Calculated properties

[rev-vdW-DF2] the reaction Ni(acac)* → Ni* + acac* on Al-terminated Ni2Al3(10-11), acac: acetylacetonate (remark: the barrier may be too low, as DFT didn't follow the whole path; the barrier may be far too high, as the path may not begin at the reactant's lowest pose; an earlier saddle may be higher): d(Ni–O) at the transition state for the bond being cleaved = 3.03 Å, ν‡ (magnitude of the imaginary frequency, fixed slab) = 31 cm^-1, Q_ads^TS (Bader, net) = -3.02 e, zero-point energy contribution to the forward activation barrier = 0.01 eV
[r²SCAN+rVV10 on rescaled rev-vdW-DF2 geometries] a layer of atomic N on the Si-terminated hexagonal MoSi2(10-11) surface, 9.8 N atoms/nm² (remark: the same calculation in rev-vdW-DF2 missed its lab check on pure metals; the layer reconstructs the surface, and other reconstructions may be lower): layer adsorption energy per N atom, referenced to NH₃(g) minus 3/2 H₂(g), exothermic negative = 0.08 eV
[DFT-r2SCAN] indium zinc oxide (amorphous, 1 In per 3 Zn), Zn atom (bonded to 4 O; 2.86 Å from the defect) at interstitial H (charge +1; as a hydroxyl; nearest metals Zn at 2.3 Å, Zn at 2.4 Å, In at 2.7 Å, Zn at 2.9 Å and Zn at 3.2 Å) (remark: not checked against measurements; a learned potential made the glass; includes a lasting rearrangement of the glass; without the cell's charged background, about 0.2 eV higher per unit of positive charge; with the core hole its sign may differ): initial-state zinc 1s core-electron binding energy minus its mean value in the film without defects = -0.14 eV, initial-state Zn 1s core-level binding energy shift relative to the same atom in the defect-free structure = 0.09 eV
[DFT-r2SCAN] amorphous multicomponent oxide with In, Ga and Zn cations in a mole ratio of 1:4:1, O atom (bonded to 2 In and 2 Zn; to 2 In and 1 Zn without the defect; 3.11 Å from the defect) at an O vacancy (charge +2; the missing O was bonded to 1 Ga and 2 Zn; nearest metals Ga at 2.2 Å, Zn at 2.4 Å, Zn at 2.6 Å, Ga at 3.2 Å and Ga at 3.5 Å) (remark: such values missed their lab check; a learned potential made the glass; includes a lasting rearrangement of the glass): ¹⁷O quadrupolar coupling constant C_Q = 3.86 MHz, quadrupole asymmetry parameter η = 0.14
[DFT-HSE06] wurtzite GaN, Sc_Ga–Ca_Ga, charge +1, spin 1, about Cs symmetry, nucleus: Sc with 4 N at 2.02 to 2.08 Å, part of the defect, 4.84 Å from the atom with the most spin: site spin magnetisation (Voronoi-cell integration) = 0.000 electrons
[PBEsol ΔSCF on r²SCAN+rVV10 geometries] zinc-blende ZnS(110) with one H₂S per top-layer Zn, one third dissociated to SH + H, Cl atom (bonded to Mo; one of 2 alike) of intact adsorbed MoO2Cl2, coverage 0.82 × 10¹⁴ cm⁻² (remark: its lab check passed, but had no case like this; the surface is metastable, as it has a lower form): BE(Cl 2p3/2) relative to E_vac of the surface prior to adsorption (single-line experimental calibration) = 203.53 eV
[PBE0-D3(BJ)/SMD//B3LYP-D4] H₂SO₅-driven aqueous oxidation of the Si-C bond of the cluster SiF₃-CH₂SiH₃, modelling SiC or SiCO, 3 additional explicit water molecules, 1 M preassociated etchant, stepwise oxidation (remark: this method missed its lab check; B3LYP-D4 and ωB97M-V disagree, so the saddle may be misplaced): maximum Gibbs energy rise from the reactants or any minimum to a later transition state at 25 °C = 125.6 kJ/mol, log10 of the Eyring rate constant per bond (s⁻¹) at 25 °C and 1 M preassociated etchant = -9.2
[harmonic transition-state theory on r²SCAN+rVV10//rev-vdW-DF2] AlH(N(CH₃)₃)* → AlH* + N(CH₃)₃* on Al/Ru-terminated RuAl(110) (remark: the same calculation in rev-vdW-DF2 missed its lab check on barriers; the slab's lower magnetic state isn't used): log10 of the forward rate constant in s⁻¹ at 200 °C = 1.1, log10 of the forward rate constant in s⁻¹ at 300 °C = 3.3, log10 of the forward rate constant in s⁻¹ at 400 °C = 4.9, base-10 logarithm of the per-site reverse rate constant in s⁻¹ at 300 °C and unit coverages = 7.8
[r²SCAN on HSE06 geometries] monoclinic GaInO₄Zn in P2/m, #10, V_O–V_O, Ga and Zn ordered in rows, charge +1, spin 1/2, on the O site with 3 In and 1 Zn at a mean 2.12 Å and the O site with 3 In and 1 Zn at a mean 2.12 Å, about C2h symmetry (remark: this charge is never the stable one): sum of Ga atomic spin populations = 0.02 electrons, sum of In atomic spin populations = 0.42 electrons, sum of O atomic spin populations = 0.41 electrons, sum of Zn atomic spin populations = 0.15 electrons
[r²SCAN ΔSCF on r²SCAN+rVV10 geometries] bare monoclinic-phase HfO₂ (001) substrate, surface Hf atom (bonded to 6 O, and to O of the adsorbate; 1.2 Å below the adsorbate-free surface's top heavy atom) beside intact adsorbed HCOOH, coverage 0.95 × 10¹⁴ cm⁻² (remark: its lab check passed, but had no case like this; the surface is metastable, as it has a lower form; its calibration, in a metal, may not carry over; at best metastable, as a reacted form is lower; a bond of the surface opens; less sure for a transition metal in a compound): BE(Hf 4f7/2) relative to E_vac of the surface prior to adsorption (single-line experimental calibration) = 22.27 eV
[DFT-PBEsol] Mo(110)/BCC Ta(110) coincidence interface doped with Ar, interfacial solute density of one atom per 0.63 nm², 9:8 surface cells in coincidence at 19.5°, tantalum layer strained by 1.1% and 1.1% (remark: the same calculation in r2SCAN missed its lab check; an idealized interface, with no sites tried inside the Ta; an atom of the conductor has entered the other material): Rice-Wang strengthening energy per solute atom (positive = strengthening, negative = embrittling), solute remaining on the Ta surface = -7.94 eV
[r²SCAN+rVV10] hydroxylated (101) face of α-cristobalite SiO₂ with 4.9 OH nm⁻² present as single silanols, band of the O-H stretch of weakly hydrogen-bonded OH bonded to Si (the 3rd highest in wavenumber of 3 such; one mode per cell) at the reacting site after the step O-H* + HfCp2Cl2 → O-Hf(C5H5)2Cl* + HCl, simulation cell of 1.6 nm² (remark: such values missed their lab check in r2SCAN+rVV10; the product may have lower forms): harmonic vibrational frequency = 3674 cm^-1, harmonic frequency with H replaced by D = 2677 cm^-1
[binary-encounter-Bethe (BEB) theory on G0W0 levels//ωB97X-D3(BJ)] gaseous Ir(CO)(NO), name: carbonyl(nitrosyl)iridium (remark: not checked against measurements): total electron ionization cross section at 70 eV = 13.1 Å², total electron ionization cross section at 100 eV = 13.0 Å², total electron ionization cross section at 200 eV = 10.8 Å², total electron ionization cross section at 500 eV = 6.59 Å², total electron ionization cross section at 1000 eV = 4.06 Å²
[RPBE] single Mg atom adsorbed at a close-packed step of Ni(100) (remark: the same calculation in r2SCAN+rVV10 missed its lab check on barriers): upper-terrace diffusion barrier (hopping) = 0.327 eV, hop barrier for an adatom attached at the step's foot, moving along the step = 0.195 eV, activation energy for hopping down over the step edge, starting at the upper edge = 0.601 eV, EES (hopping), descent saddle relative to terrace saddle = 0.331 eV, activation energy for step descent via the exchange mechanism, starting at the upper edge = 0.907 eV, additional step-edge barrier for exchange descent, taken as descent saddle energy minus terrace saddle energy = 0.638 eV
[r²SCAN+rVV10] otherwise H-terminated Si(110), reaction SnCl3* + H* → SnCl2* + HCl(g) (elimination from an adsorbed fragment; the group's Cl leaves with the other site's H, and its Sn atom bonds to that site) at two bonded surface atoms (Ge-SnCl3 and Ge-H), simulation cell of area 1.25 nm²: d_Sn–Ge (newly formed bond, final state) = 2.65 Å
[LAK on r²SCAN geometries] indium gallium oxide (amorphous, 2 In per 1 Ga), O atom (bonded to 3 In; 3.77 Å from the defect) at an O vacancy (charge 0; the missing O was bonded to 3 In and 1 Ga; nearest metals In at 2.0 Å, In at 2.1 Å, In at 2.1 Å, Ga at 2.3 Å and Ga at 4.0 Å) (remark: such values missed their lab check; a learned potential made the glass; it may ionize in a larger cell): ¹⁷O quadrupolar coupling constant C_Q = -5.12 MHz